Computed values

* transition state for B diffusion into Si-terminated NbSi2(10-12), B coverage 1.0 atoms/nm², between the most stable surface site and the most stable subsurface site up to 2.15 Å deep: rev-vdW-DF2 (remark: the highest saddle may be that of a move along the surface) vibrational frequency of B in the fixed host (lower of two modes across the path) 462 cm⁻¹, vibrational frequency of B in the fixed host (higher of two modes across the path) 524 cm⁻¹
* B in-diffusion saddle point for the mixed Si–Ti termination of Ti5Si3(0001), B coverage 2.1 atoms/nm², between the most stable surface site and the most stable subsurface site up to 2.15 Å deep: rev-vdW-DF2 vibrational frequency of B in the fixed host (lower of two modes across the path) 616 cm⁻¹, vibrational frequency of B in the fixed host (higher of two modes across the path) 738 cm⁻¹
* added boron atom in amorphous Ti35Si22N43, in one cell, at the most stable site, with nearby atoms N 1.46, Ti 2.08, Ti 2.37, Ti 2.47 Å away: r2SCAN (remark: a most stable site has a host atom moved to another place, and a lower one may have been missed; a learned potential made the glass) vibrational frequency of B in the fixed host (lowest of three modes) 416 cm⁻¹, vibrational frequency of B in the fixed host (middle of three modes) 500 cm⁻¹, vibrational frequency of B in the fixed host (highest of three modes) 903 cm⁻¹